Simulation summary

## clean TiN (100) facet, reaction AlH3(NMe3) → AlH3* + NMe3* (AlH3(NMe3) = trihydrido(trimethylamine)aluminium), 1.16 nm² periodic slab model
rev-vdW-DF2//r2SCAN+rVV10 results
remark: not checked against measurements
reaction energy from the separated reactants to the adsorbed products: -2.05 eV

## hydroxylated monoclinic HfO2(-111), with 2.3 terminal OH and 2.3 bridging OH per nm², reaction HfCp(NMe2)3 → Hf(C5H5)(NMe2)2* + NMe2* (HfCp(NMe2)3 = (cyclopentadienyl)tris(dimethylamido)hafnium), 1.31 nm² cell
HSE06-D3(BJ)//r2SCAN+rVV10 results
remark: r2SCAN+rVV10 missed its lab check on barriers
E_TS − E_IS, with the adsorbed state as initial state (IS): 0.46 eV
ΔE_TS (vs. separated reactants): -1.18 eV

## amorphous SiO2 with 4.1 OH per nm², reaction Mo(MeCp)(CO)2(NO) → Mo(MeCp)(CO)(NO)* + CO (Mo(MeCp)(CO)2(NO) = dicarbonyl(methylcyclopentadienyl)(nitrosyl)molybdenum) at a full inhibitor layer of (dimethylamino)trimethylsilane (bound by SiMe3(NMe2) + H* → SiC3H9* + C2H7N; 2.8 per nm²), less one molecule per cell,, 1.45 nm² cell, gas at 10 Pa
transition-state theory on optB88-vdW//r2SCAN+rVV10 results
remark: not checked against measurements; an unconfirmed saddle; one patch of a glass that a learned potential made; the slab has a lower form; with estimated vibrations
log10 of the site-normalized net reaction rate in s⁻¹ at 150 °C, with competing channels neglected: -11.8
log10 of the site-normalized net reaction rate in s⁻¹ at 250 °C, with competing channels neglected: -10.0
log10 of the site-normalized net reaction rate in s⁻¹ at 350 °C, with competing channels neglected: -8.7

## bare Ru(0001), reaction Ni(dmap)2 → C10H23N2NiO2* + H* (by C-H scission; Ni(dmap)2 = bis(1-dimethylamino-2-propoxo)nickel), 1.57 nm² cell, gas at 10 Pa
transition-state theory on rev-vdW-DF2//r2SCAN+rVV10 results
remark: this method missed its lab check on sticking probabilities; its electronic state is in doubt; the adsorbed molecule has a nearly broken bond; with estimated vibrations
k_B T² d ln k/dT for the reaction from the adsorbed state at 250 °C: 0.33 eV
base-10 logarithm of the unimolecular rate constant from the adsorbed state in s⁻¹ at 250 °C: 9.8

## bare (110) face of tungsten, dimethylbis(methylcyclopentadienyl)hafnium adsorbed on a full inhibitor layer of bis(dimethylamino)dimethylsilane (bound by SiMe2(NMe2)2 → SiC4H12N* + C2H6N*; 1.3 per nm²), less one molecule per cell,, 1.48 nm² periodic slab model
transition-state theory on rev-vdW-DF2//r2SCAN+rVV10 results
remark: not checked against measurements; the inhibitors move aside, over an unknown barrier; with estimated vibrations
Arrhenius activation energy of molecular desorption at 250 °C: 1.82 eV
log10 of the rate constant for non-dissociative desorption in s⁻¹ at 150 °C: -1.5
log10 of the rate constant for non-dissociative desorption in s⁻¹ at 250 °C: 2.7
log10 of the rate constant for non-dissociative desorption in s⁻¹ at 350 °C: 5.4